Simulation summary

When C on S's site next to Mo on W's site in 2H-WS2 (space group P63/mmc) (2H polytype, at the measured lattice, charge 0, Cs symmetry, local vibrational mode: the 2nd highest of 5) is calculated with r2SCAN, the harmonic vibrational frequency shift on substituting ¹³C for the defect's ¹²C is -23.6 1/cm. When Ca on Al's site next to interstitial H in wurtzite AlN (space group P63mc) (net spin 1 μB at charge +1 and 0 μB at charge 0) is calculated with HISS + one-dimensional multiphonon theory with HSE06 coupling (remark: such values missed their lab check badly, and real capture can be far faster), the hole trapping cross-section at 300 K, direct multiphonon mechanism, trap charge 0 before capture is 1.3e-14 cm². When a surface N atom (bonded to H and 3 Ti, and to Ti of the adsorbate; 0.1 Å above the adsorbate-free surface's top heavy atom; one of 2 alike) beside the adsorbed product of the step N-TiCl3* + H → N-TiCl2* + HCl (earlier: TiCl4 binds at N-H and loses Cl as HCl) on NH-terminated TiN(111) (1 ML of NH on the sites of the next N layer) (areal coverage of 1.08 per square nanometer) is calculated with PBEsol ΔSCF on r²SCAN+rVV10 geometries (remark: its lab check passed, but had no case like this; an idealized termination; the product may have lower forms), the N 1s core-level binding energy relative to E_F (calibrated against one experimental peak) is 397.27 eV and the E_B(N 1s) − E_B(substrate N 1s) is -0.16 eV. When O elimination from cyclo[CH(O)CH₂CH₂CHCHCH₂CH₂CH]* on Ir(100) to give cod* + O* (cod: 1,5-cyclooctadiene) is calculated with rev-vdW-DF2 (remark: not checked against measurements), the ΔE_rxn (species adsorbed separately) is -0.53 eV. We ran HSE06 on the Ga_Si-Mg_Si associate in 4H-carborundum (most favourable atomic arrangement for each defect charge) (remark: the spin is unsure; not checked against measurements) and found that its lowest of the three principal elastic dipole components, charge -1, Fermi level pinned to the VBM (positive = lattice dilation) is 15.2 eV, its intermediate principal value of the elastic dipole tensor (positive = expansive) for charge state -1, Fermi level at the VBM is 15.5 eV and its maximum principal elastic dipole, charge -1, E_F − E_VBM = 0 (positive for expansion) is 21.4 eV. We ran TASK on r²SCAN geometries on ZnO:V (P6₃mc) with [V] = 5.9×10²⁰ cm⁻³ (1.39% of Zn sites) (without spin-orbit coupling, periodic arrangement of neutral dopant atoms, undoped bulk r2SCAN cell dimensions) (remark: the same calculation in HSE06 missed its lab check) and found that its m*_opt ∥ c (undoped host, rigid bands, same n) is 0.386 m0 and its optical mass tensor component normal to c for undoped host bands rigidly filled to the same electron density is 0.404 m0. When Al migration in bulk Ru is calculated with RPBE (remark: the same calculation in r2SCAN missed its lab check), the activation energy for diffusion (including any defect formation energy) is 4.43 eV. We ran vdW-DF2 on EtOH adsorbed on bare tetragonal W2N(001), of the β-Mo2N type (coverage 0.68 per nm², intact) (remark: the surface is metastable, as it has a lower form) and found that its minimum O-W distance between adsorbate O and surface W is 2.27 angstrom.